DFT results

crystal  space group  case  theory  cell parameter a [Å]  unit-cell parameter b [Å]  c-axis lattice parameter [Å]  calculated density [g/cc]  average nearest-neighbor distance [Å]  distance from nickel to the closest atom in its first coordination shell [Å]
FeMnPtNi  No. 47  +1% biaxial strain in the (001) plane  PBEsol  3.675  3.698  3.641  12.23  2.587  2.587